First-principles data

r²SCAN+rVV10 on rescaled r²SCAN geometries gives O bound to the Al vacancy in Ni3Al (trinickel aluminide) [Pm-3m, no. 221] (O next to 4 Ni and 1 Al, including the vacancy's formation, O taken from H2O with release of H2, removed Al referred to the pure element) (remark: not checked against measurements; run without spin, though r2SCAN would give the crystal moments) an energy of solution ΔE_sol (ZPE not included) of 4.81 eV and a ΔE_sol (with r2SCAN ZPE correction) of 4.59 eV.
PBEsol on r²SCAN geometries predicts that substitutional Si on the Ta site in TaN (tantalum(III) nitride) [P-6m2, no. 187] (remark: not checked against measurements) has a dissolution energy of Si with elemental bulk Si and Ta as reference states of 3.75 eV.
r²SCAN+rVV10 on rescaled r²SCAN geometries predicts that P trapped at a vacancy of Al in IrAl [Pm-3m] (P next to 8 Ir and 6 Al, including the vacancy's formation, P taken from PH3 with release of H2, removed Al referred to the pure element) (remark: not checked against measurements; the real crystal is probably full of vacancies, unlike this ideal one) has an energy of solution ΔE_sol (ZPE not included) of 3.77 eV and a ΔE_sol (with r2SCAN ZPE correction) of 3.56 eV.
r2SCAN meta-GGA gives the Cl interstitial in CoAl (cobalt monoaluminide) [Pm-3m, no. 221] (most stable site, Cl next to 4 Co and 2 Al, Cl taken from HCl with release of H2) (remark: not checked against measurements; run without spin, though r2SCAN would give the crystal moments; the small cell strains the interstitial, raising its energy) an energy of solution ΔE_sol (ZPE not included) of 8.68 eV and an E_sol (with ZPE) of 8.71 eV.